Calculated properties

crystal & system & theory & remark & result \\
\hline
amorphous SiO2 with 4.1 OH per nm² & reaction O-H* + Ru(EtCp)2 → O-Ru(EtCp)* + EtCpH (Ru(EtCp)2 = bis(ethylcyclopentadienyl)ruthenium) at a full inhibitor layer of CF3COOH (bound by CF3COOH + OH* → C2O2F3* + H2O; 3.4 per nm²), less one molecule per cell,, 1.45 nm² cell, gas at 10 Pa & transition-state theory on optB88-vdW//r²SCAN+rVV10 & not checked against measurements; one patch of a glass that a learned potential made; the separated products may be too high; the slab has a lower form; with estimated vibrations & log10 of the rate constant of desorption of the gaseous product in s⁻¹ (250 °C) 11.5 \\
product state of Ru(chd)(CO)3 → Ru(chd)(CO)2* + CO on amorphous HfO2 with 6.7 OH per nm² & reaction Ru(chd)(CO)2* + H2 → Ru(chd)(CO)2(H2) (which leaves the surface), 1.19 nm² slab cell, gas phase at 10 Pa & transition-state theory on r²SCAN+rVV10 & not checked against measurements; one patch of a glass that a learned potential made & log10 of the rate constant of desorption of the gaseous product in s⁻¹ (250 °C) 9.9; log10 of the reaction probability per collision (250 °C) -6.1 \\